[HSE06] Pb2SeS, freestanding sheet (remark: doubtful: it includes the strain energy of another functional's geometry): enthalpy of mixing from the two-dimensional end members PbSe and PbS of the same structure type = 1.002 meV/atom